Simulation summary

When Sr3AsN [P6_3/mmc, No. 194] is calculated with HSE06, the net moment is 0.00 μB per atom.
We ran r2SCAN+D4 on Lu2S2BrCl [Pmm2] and found that its net moment is 0.00 μB per atom.
We ran r2SCAN+rVV10 on the cesium palladium tin sulfide CsPd5SnS2 [P4/mmm, No. 123] and found that its net moment is 0.00 μB per atom.
We ran r²SCAN on CaLaO(BO3) [R32, No. 155] and found that its net moment is 0.00 μB per atom.
When CdTeO3 [Pnma] is calculated with r²SCAN, the net moment is 0.00 μB per atom.
When intermetallic CaHgTl [P-6m2, No. 187] is calculated with PBEsol, the net moment is 0.00 μB per atom.
We ran r²SCAN on intermetallic CaMgIn [P-62m, No. 189] and found that its net moment is 0.00 μB per atom.
We ran r²SCAN on LuUC2 [R-3m] and found that its net moment is 0.00 μB per atom.
When YCuSi [I41md] is calculated with r²SCAN, the net moment is 0.00 μB per atom.
When the lithium neodymium titanium oxide Li2Nd2Ti3O10 [P2_1/c, No. 14] is calculated with r²SCAN (remark: 4f moments left out), the net moment is 0.00 μB per atom.
When BiSbO4 [P2/c] is calculated with r²SCAN, the net moment is 0.00 μB per atom.
When InBr [P4/nmm] is calculated with optB86b-vdW, the net moment is 0.00 μB per atom.